First-principles data

At the r2SCAN+rVV10 level, an interstitial proton bonded to nitrogen at a (21-30)-oriented 180° domain wall of wurtzite AlN (IDB* model, kink interval 2½ cells, step mechanism: kink motion, charge: +1, wall area per defect: 123 Å²) (remark: not checked against measurements; uncorrected for its images' field, which can attract the wall) shows a binding energy to the wall (positive if they attract) of 0.553 eV and a size of its energy difference between the two domains of 0.000 eV.
According to rev-vdW-DF2, the reaction Sc(N(CH3)2)2* + H* → Sc(N(CH3)2)* + HN(CH3)2* on Sc/Si-terminated ScSi(010) (axes c < a < b) (remark: this method puts whole depositions too far uphill) has a reaction energy (each species adsorbed separately) of 1.34 eV.
At the r²SCAN level, cubic SrTiO3 (Pm-3m) with a 3.7% Ge fraction on the Ti sublattice (6.2×10²⁰ cm⁻³) (periodic dopants in charge state q = 0, undoped lattice parameters from r2SCAN, w/o SOC) (remark: not checked against measurements) shows a band velocity relative to the undoped band's (corrected for the array's band folding, conduction band, at the level that one electron per dopant would reach) of 1, a spectral weight kept by the unfolded band (conduction band, at the level that one electron per dopant would reach) of 82 %, a share of the band on Ge (conduction band, at the level that one electron per dopant would reach) of 0.0 % and a share of the band on the replaced atom before doping (conduction band, at the level that one electron per dopant would reach) of 3.6 %.
At the GGA-PBEsol level, a 4-atom Ti cluster on bare monoclinic HfO2(-111) (lowest form found, unreacted with the surface) (remark: the same calculation in r2SCAN+rVV10 missed its lab check; rests on an intact structure that is metastable against reacting with the surface) shows a binding energy per atom against isolated adatoms (positive if bound) of 1.27 eV, an energy to detach one atom as an isolated adatom of 1.62 eV and an energy to split into adsorbed clusters of 2 and 2 atoms of 2.61 eV.
According to HSE, Ge on Si's site next to interstitial Cu in alpha-quartz SiO2 (space group P3221) (charge 0, spin 1/2, about C1 symmetry, nucleus: Si with 4 O at 1.61 to 1.62 Å, 2.78 Å from the atom with the most spin) (remark: this charge is never the stable one; the isotropic part lacks core polarization) has an isotropic ²⁹Si hyperfine coupling a of -3.89 MHz and an axial ²⁹Si hyperfine coupling b (A∥ = a + 2b) of -1.85 MHz.
At the r2SCAN+rVV10 level, a shorted capacitor of polar (Pca21) Hf0.5Zr0.5O2 (001) between O-ended IrO2(100) electrodes (8 cation planes thick, ordered alloy, rutile IrO2 strained to fit the film, abrupt single-domain model, polarization counted from cubic fluorite, with 1/2 N added for each outermost cation at its top interface, polarized away from the top interface, at the interface that the polarization points away from) (remark: not checked against measurements; an electrode reconstructed; the film reconstructed here) shows an areal density of contacts from the film's Zr to the electrode's O of 3.8 per nm², a shortest length of contacts from the film's Zr to the electrode's O of 1.89 Å, a mean length of contacts from the film's Zr to the electrode's O of 2.07 Å, an areal density of contacts from the film's O to the electrode's Ir of 5.0 per nm², a shortest length of contacts from the film's O to the electrode's Ir of 1.99 Å and a mean length of contacts from the film's O to the electrode's Ir of 2.02 Å.
According to rev-vdW-DF2, SiH3CH3 adsorbate on tetragonal WSi2(112) (Si termination) precovered with CH3 at 4.8 nm⁻² (in-plane cell area 1.24 nm²) has a net Bader charge on the adsorbate of 0.00 e, a work function change on adsorption of -0.09 eV and a highest harmonic wavenumber of the adsorbate of 3029 cm-1.
At the GGA-PBEsol level, Ru segregated at the Σ7 (321)[-111] symmetric tilt grain boundary in fcc Cu (0.96 nm² per solute atom) (remark: only its sign in r2SCAN was checked against measurements) shows a Rice-Wang change in the work of separation per solute atom (negative if embrittling) (solute at its most stable site on either fracture surface) of 0.11 eV.